{"compound": "La6CSe5", "space_group": "C2/m", "method": "r2SCAN+rVV10", "unscreened plasma frequency [eV]": 3.57, "rms Fermi velocity ⟨v_F²⟩^(1/2) [×10⁵ m/s]": 5.34, "interconnect figure of merit ρλ [×10⁻¹⁶ Ω m²]": 21.7, "min. plasma freq. [eV]": 3.45, "maximum Drude plasma frequency [eV]": 3.68, "figure of merit ρλ along the optimal transport axis [×10⁻¹⁶ Ω m²]": 20.8}
{"compound": "cubic YMgNiZn", "space_group": "No. 216", "method": "r2SCAN", "unscreened plasma frequency [eV]": 3.50, "rms Fermi velocity ⟨v_F²⟩^(1/2) [×10⁵ m/s]": 4.07, "interconnect figure of merit ρλ [×10⁻¹⁶ Ω m²]": 17.5}
{"compound": "HfV2Se6", "space_group": "C2/m", "method": "r2SCAN+rVV10", "unscreened plasma frequency [eV]": 1.69, "rms Fermi velocity ⟨v_F²⟩^(1/2) [×10⁵ m/s]": 2.99, "interconnect figure of merit ρλ [×10⁻¹⁶ Ω m²]": 64.8, "min. plasma freq. [eV]": 0.33, "maximum Drude plasma frequency [eV]": 2.18, "figure of merit ρλ along the optimal transport axis [×10⁻¹⁶ Ω m²]": 40.0}
{"compound": "monoclinic BiTeO₄", "space_group": "No. 15", "method": "r2SCAN", "unscreened plasma frequency [eV]": 2.43, "rms Fermi velocity ⟨v_F²⟩^(1/2) [×10⁵ m/s]": 4.48, "interconnect figure of merit ρλ [×10⁻¹⁶ Ω m²]": 41.5, "min. plasma freq. [eV]": 1.34, "maximum Drude plasma frequency [eV]": 3.24, "figure of merit ρλ along the optimal transport axis [×10⁻¹⁶ Ω m²]": 23.1}